Calculated properties

clean Mo(110), C atom (in C6H6N; bonded to H and 2 C, and to 2 Mo of the surface; one of 2 alike) of the adsorbed product of the step aniline → NHPh* + H* (aniline dissociates at a bond to H), coverage 0.89 per nm²; PBEsol ΔSCF on r²SCAN+rVV10 geometries (remark: not checked against measurements; the product may have lower forms); core-level C 1s binding-energy shift (relative to C bonded to H and 2 C in gaseous aniline, C-C 1.39 to 1.40 Å, after adding the adsorbate-free surface's work function): -0.53 eV
GaN(10-10) slab with each top Ga terminated by a single OH and each top N by a single H, C atom (in C8H25HfN4; bonded to 3 H and N; one of 8 alike) of reacted Hf(NMe2)4 (split into C6H18HfN3 (on O) and C2H7N (with H from the slab, with no bond to the surface)), coverage 1.01 per nm²; HSE06 ΔSCF on r²SCAN+rVV10 geometries (remark: not checked against measurements; other products may be lower); core-level C 1s binding-energy shift relative to C bonded to 3 H and N in gaseous Hf(NMe2)4, a mean over 8 such atoms: -0.96 eV
unpassivated germanium (100) in the p(2×2) tilted-dimer structure, C atom (bonded to 3 H and C; one of 2 alike) of intact adsorbed acetone, coverage 0.78 per nm²; r²SCAN ΔSCF on r²SCAN+rVV10 geometries (remark: not checked against measurements); C 1s CLS referenced to C bonded to 3 H and C in the free acetone molecule: -2.02 eV; initial-state part of the C 1s shift (relative to C bonded to 3 H and C in gaseous acetone): -0.01 eV; final-state (screening) part of the C 1s shift (relative to C bonded to 3 H and C in gaseous acetone): -2.01 eV
bare (110)-oriented surface of rutile-structured SnO2, C atom (in C5HF6O2; bonded to H and 2 C) of reacted hexafluoroacetylacetone (enol) (split into C5HF6O2 (on Sn) and H (on O)), coverage 0.78 per nm²; HSE06 ΔSCF on r²SCAN+rVV10 geometries (remark: not checked against measurements; other products may be lower); chemical shift ΔEb of the C 1s binding energy relative to the C site bonded to H and 2 C in gas-phase hfacH: -0.98 eV
wurtzite ZnO(10-10) face after fluorination to 11.9 F atoms per nm², C atom (in CH3; bonded to 3 H, and to Zn of the surface) of reacted InMe3 (split into C2H6In (on F and O) and CH3 (on Zn)), coverage 0.75 per nm²; r²SCAN ΔSCF on r²SCAN+rVV10 geometries (remark: not checked against measurements; the surface is metastable, as it has a lower form; other products may be lower); C 1s core-level shift relative to C bonded to 3 H and In in gas-phase InMe3: 0.54 eV; initial-state contribution to the C 1s core-level binding-energy shift relative to C bonded to 3 H and In in gaseous InMe3: 1.44 eV; screening contribution to the C 1s binding-energy shift relative to C bonded to 3 H and In in trimethylindium vapour: -0.90 eV
hydroxylated monoclinic ZrO2(001), with 7.5 bridging OH per nm², C atom (in C6H17HfN2O; bonded to 3 H and N; one of 2 alike) of the adsorbed product of the step O-Hf(NEtMe)3* + H2O → O-Hf(NEtMe)2(OH)* + HNEtMe (earlier: Hf(NEtMe)4 binds at O-H and loses NEtMe as HNEtMe), coverage 0.93 per nm²; r²SCAN ΔSCF on r²SCAN+rVV10 geometries (remark: not checked against measurements; the product may have lower forms); core-level C 1s binding-energy shift relative to C bonded to 3 H and N in gaseous Hf(NEtMe)4, a mean over 4 such atoms: -0.61 eV; initial-state part of the C 1s shift relative to C bonded to 3 H and N in gaseous Hf(NEtMe)4, a mean over 4 such atoms: 0.09 eV; relaxation part of the C 1s core-level binding-energy shift relative to C with 3 H and N neighbors in isolated gas-phase tetrakis(ethylmethylamino)hafnium, averaged over 4 such atoms: -0.70 eV
SiO2 on the polar faces of 4H-SiC, C atom (bonded to 1 C at 1.56 Å and 3 Si at 1.91 to 1.94 Å; 1.7 Å from the defect's centre; 6.3 Å into the 4H-SiC from the interface at the Si face (0001) of 4H-SiC) at a Si vacancy (charge +1; spin moment 1 μB; 5.8 Å into the 4H-SiC from the interface at the Si face (0001) of 4H-SiC) in a stack; HSE06 ΔSCF (remark: atoms' shifts narrowly missed their lab check; one small model of the interface; the mean of any spin-split line; atoms move off their sites); ΔBE(C 1s) vs. the interior average of defect-free 4H-SiC: 1.04 eV
clean Rh(111), C atom (in C4CrO4; bonded to O and Cr, and to 2 Rh of the surface) of reacted Cr(CO)6 (split into C4CrO4 (on Rh) and 2 × CO (on Rh)), coverage 1.01 per nm²; PBEsol ΔSCF on r²SCAN+rVV10 geometries (remark: not checked against measurements; other products may be lower); C 1s CLS with the bare substrate's work function added, vs. gaseous Cr(CO)6 (C site bonded to O and Cr): -2.96 eV
amorphous Al2O3 bearing 7.2 OH groups per square nanometer, C atom (bonded to H, 2 C and Co; one of 5 alike) of intact adsorbed CoCp(CO)2, coverage 0.90 per nm²; PBEsol ΔSCF on r²SCAN+rVV10 geometries (remark: not checked against measurements; one small patch, and a learned potential made the glass; the surface is metastable, as it has a lower form); core-level C 1s binding-energy shift (relative to C bonded to H, 2 C and Co in gaseous CoCp(CO)2): -0.17 eV
bare (0001)-oriented β-Si3N4 surface, C atom (bonded to N and 3 C; C-N 1.48 Å, C-C 1.54 to 1.57 Å) of intact adsorbed W(NtBu)2(NMe2)2, coverage 0.67 per nm²; PBEsol ΔSCF on r²SCAN+rVV10 geometries (remark: not checked against measurements; the surface is metastable, as it has a lower form; partly dissociated, with a bond stretched by over 18%); core-level C 1s binding-energy shift (relative to C bonded to N and 3 C in gaseous W(NtBu)2(NMe2)2): 1.44 eV
amorphous InGaZnO4 bearing 6.9 OH groups per square nanometer, C atom (in a molecule with no bond to the surface; bonded to H, 2 C and Co; one of 5 alike) of intact adsorbed CoCp(CO)2, coverage 0.86 per nm²; r²SCAN ΔSCF on r²SCAN+rVV10 geometries (remark: not checked against measurements; one small patch, and a learned potential made the glass; the surface is metastable, as it has a lower form); core-level C 1s binding-energy shift (relative to C bonded to H, 2 C and Co in gaseous CoCp(CO)2): -0.59 eV; initial-state part of the C 1s shift (relative to C bonded to H, 2 C and Co in gaseous CoCp(CO)2): 0.28 eV; final-state (screening) part of the C 1s shift (relative to C bonded to H, 2 C and Co in gaseous CoCp(CO)2): -0.87 eV
bare Pt(111), C atom (in C2H5; bonded to 2 H and C, and to Pt of the surface; one of 2 alike) of the adsorbed product of the step ZnEt* → Zn* + Et* (earlier: ZnEt2 dissociates at its bond to Et), coverage 0.94 per nm²; RPBE ΔSCF on r²SCAN+rVV10 geometries (remark: not checked against measurements; the program warned about the relaxation's electronic state; the product may have lower forms); C 1s CLS (reference: C bonded to 3 H and C in gas-phase Et2Zn, work function φ of the adsorbate-free surface added): -1.50 eV
hydroxylated (-111) surface of monoclinic HfO2 with 2.3 terminal and 2.3 bridging OH groups per nm², C atom (in C6H17HfN2O; bonded to 3 H and N; one of 2 alike) of the adsorbed product of the step O-Hf(NEtMe)3* + H2O → O-Hf(NEtMe)2(OH)* + HNEtMe (earlier: Hf(NEtMe)4 binds at O-H and loses NEtMe as HNEtMe), coverage 0.76 per nm²; HSE06 ΔSCF on r²SCAN+rVV10 geometries (remark: not checked against measurements; the product may have lower forms); core-level C 1s binding-energy shift relative to C bonded to 3 H and N in gaseous Hf(NEtMe)4, a mean over 4 such atoms: -0.02 eV
clean AlN(10-10), C atom (in C2H5; bonded to 3 H and C) of the adsorbed product of the step ZnEt2 → ZnEt* + Et*, coverage 1.08 per nm²; PBEsol ΔSCF on r²SCAN+rVV10 geometries (remark: not checked against measurements; the product may have lower forms); C 1s chemical shift with respect to C bonded to 3 H and C in diethylzinc vapor: -0.89 eV
Si(100)-(2×1):Br with Br–Si–Si–Br dimers, C atom (in C2H6In; bonded to 3 H and In; one of 2 alike) of reacted InMe3 (split into C2H6BrIn (with Br from the slab, with no bond to the surface) and CH3 (on Si)), coverage 0.85 per nm²; r²SCAN ΔSCF on r²SCAN+rVV10 geometries (remark: not checked against measurements; other products may be lower); C 1s core-level shift relative to C bonded to 3 H and In in gas-phase InMe3: -0.81 eV; initial-state contribution to the C 1s core-level binding-energy shift relative to C bonded to 3 H and In in gaseous InMe3: 0.50 eV; screening contribution to the C 1s binding-energy shift relative to C bonded to 3 H and In in trimethylindium vapour: -1.31 eV
amorphous SiO2 with 4.1 OH per nm², C atom (in a molecule with no bond to the surface; bonded to H, 2 C and Ru; C-C 1.43 to 1.52 Å, C-Ru 2.18 Å; one of 4 alike) of intact adsorbed (benzene)(1,3-cyclohexadiene)ruthenium, coverage 0.69 per nm²; HSE06 ΔSCF on r²SCAN+rVV10 geometries (remark: not checked against measurements; one small patch, and a learned potential made the glass; the surface is metastable, as it has a lower form); core-level C 1s binding-energy shift (relative to C bonded to H, 2 C and Ru in gaseous Ru(C6H6)(chd), a mean over 4 such atoms): -0.18 eV
TaN(100) (cubic, clean, distorted), C atom (bonded to H and 2 C; one of 2 alike) of intact adsorbed CoCp2, coverage 0.65 per nm²; RPBE ΔSCF on r²SCAN+rVV10 geometries (remark: not checked against measurements; the thin slab distorts; the surface is metastable, as it has a lower form; partly dissociated, with a bond stretched by over 18%; the slab is probably too thin, so it may be 0.4 eV off); XPS chemical shift of C 1s vs. C bonded to 4 H in CH4(g) (adsorbate-free surface work function added): -3.21 eV
clean GaAs(110), C atom (bonded to H and 2 C, and to Ga of the surface) of intact adsorbed Pt(MeCp)Me3, coverage 0.74 per nm²; r²SCAN ΔSCF on r²SCAN+rVV10 geometries (remark: not checked against measurements; partly dissociated, with a bond stretched by over 18%); core-level C 1s binding-energy shift (relative to C bonded to H, 2 C and Pt in gaseous Pt(MeCp)Me3, 1.41, 1.43 and 2.33 Å from its heavy neighbours): -1.25 eV; initial-state part of the C 1s shift (relative to C bonded to H, 2 C and Pt in gaseous Pt(MeCp)Me3, 1.41, 1.43 and 2.33 Å from its heavy neighbours): 0.33 eV; final-state (screening) part of the C 1s shift (relative to C bonded to H, 2 C and Pt in gaseous Pt(MeCp)Me3, 1.41, 1.43 and 2.33 Å from its heavy neighbours): -1.58 eV
clean Cu(111), C atom (bonded to 3 H and As; one of 3 alike) of intact adsorbed AsMe3, coverage 1.14 per nm²; PBEsol ΔSCF on r²SCAN+rVV10 geometries (remark: not checked against measurements; the hole is probably overscreened in this small cell); core-level C 1s binding-energy shift (relative to C bonded to 3 H and As in gaseous AsMe3, after adding the adsorbate-free surface's work function): -0.54 eV
clean TiN(100), C atom (bonded to 3 H, and to Ti of the surface) of intact adsorbed CH3, coverage 0.86 per nm²; PBEsol ΔSCF on r²SCAN+rVV10 geometries (remark: not checked against measurements; the hole is probably overscreened in this small cell); XPS chemical shift of C 1s vs. C bonded to 4 H in CH4(g) (adsorbate-free surface work function added): -4.80 eV
(2×2)-O/Ru(0001) (0.25 ML, hcp hollow), C atom (bonded to 3 H and F) of intact adsorbed CH3F, coverage 0.99 per nm²; RPBE ΔSCF on r²SCAN+rVV10 geometries (remark: not checked against measurements); C 1s CLS (reference: C bonded to 3 H and F in CH3F gas, WF of the adsorbate-free surface added): -1.76 eV
cubic carbon [Fd-3m], Al substitutional neighboring an Al substitutional, charge 0, atom: C with 3 C at 1.51 to 1.52 Å and 1 Al at 1.84 Å, 1.8 Å from the defect; PBEsol ΔSCF on r²SCAN geometries (remark: such values missed their lab check; one k-point can split like atoms by about 0.3 eV); C 1s BE shift vs. pristine crystal: -2.36 eV
4H-silicon carbide, N dopant on a C site neighboring a Ga dopant on a Si site, 4H polytype, charge 0, on the Si site with 4 C at 1.89 to 1.90 Å and the C site with 4 Si at 1.88 to 1.90 Å, atom: C with 3 Si at 1.85 to 1.86 Å and 1 Ga at 1.97 Å, 2.0 Å from the defect; HSE06 ΔSCF on r²SCAN geometries (remark: such values missed their lab check); C 1s BE shift referenced to the same crystallographic site in the pristine host: -0.44 eV; ΔEB(C 1s) relative to the perfect-crystal C site average: -0.42 eV
clean anatase TiO2(101), C atom (in C9H21O3Ti; bonded to 3 H and C; one of 6 alike) of the adsorbed product of the step Ti(OiPr)4 → Ti(OiPr)3* + OiPr*, coverage 0.86 per nm²; PBEsol ΔSCF on r²SCAN+rVV10 geometries (remark: not checked against measurements; the product may have lower forms); core-level C 1s binding-energy shift (relative to C bonded to 3 H and C in gaseous Ti(OiPr)4): 0.12 eV
hydroxylated bixbyite Y2O3(111), with 3.1 bridging OH per nm², C atom (in CH3O3S; bonded to 3 H and S) of the adsorbed product of the step OH* + MeSO3H → O3SMe* + H2O, coverage 0.52 per nm²; r²SCAN ΔSCF on r²SCAN+rVV10 geometries (remark: not checked against measurements; the product may have lower forms); C 1s binding energy shift with respect to C bound to 3 H and one S in gaseous methanesulfonic acid: -1.34 eV; initial-state part of the C 1s shift (relative to C bonded to 3 H and S in gaseous MeSO3H): -0.42 eV; final-state (screening) part of the C 1s shift (relative to C bonded to 3 H and S in gaseous MeSO3H): -0.92 eV
pristine (010) facet of Pnma NiSi (smallest lattice constant b), C atom (bonded to H, 2 C and Co, and to Si of the surface) of intact adsorbed CoCp(CO)2, coverage 0.89 per nm²; r²SCAN ΔSCF on r²SCAN+rVV10 geometries (remark: not checked against measurements; the thin slab distorts; the surface is metastable, as it has a lower form; partly dissociated, with a bond stretched by over 18%); core-level C 1s binding-energy shift (relative to C bonded to H, 2 C and Co in gaseous CoCp(CO)2, after adding the adsorbate-free surface's work function): -2.26 eV; initial-state part of the C 1s shift (relative to C bonded to H, 2 C and Co in gaseous CoCp(CO)2, after adding the adsorbate-free surface's work function): 0.48 eV; final-state (screening) part of the C 1s shift (relative to C bonded to H, 2 C and Co in gaseous CoCp(CO)2, after adding the adsorbate-free surface's work function): -2.74 eV
clean Cu2O(111), C atom (bonded to O and 2 C; one of 2 alike) of intact adsorbed acetylacetone (enol), coverage 0.81 per nm²; HSE06 ΔSCF on r²SCAN+rVV10 geometries (remark: not checked against measurements; another termination may be more stable; the surface is metastable, as it has a lower form; includes a rearrangement of the slab; less sure, as electrons probably drifted into a level that the hole pulls down); C 1s CLS relative to the C bonded to O and 2 C in gas-phase acetylacetone (Hacac), with C–O bond 1.25 Å and C–C bonds 1.43 to 1.50 Å: -0.81 eV